reaction HI* → H* + I* on Ir(111) precovered with 2.5 Me-amd per nm², 1.61 nm² cell, Me-amd: N,N'-dimethylacetamidinate by optB88-vdW//rev-vdW-DF2 (remark: the same calculation in rev-vdW-DF2 missed its lab check on clean surfaces' barriers; the saddle is mainly another motion than the bond's breaking) -> transition-state energy relative to the adsorbed reactant 0.24 eV, reverse barrier referenced to the products adsorbed separately 1.83 eV